Calculations on ordered Mg0.5Zn0.5O (space group Pmn21) with PBEsol (remark: doubtful: it includes the strain energy of another functional's geometry) yield an energy relative to the Pm order of -1.734 meV/atom.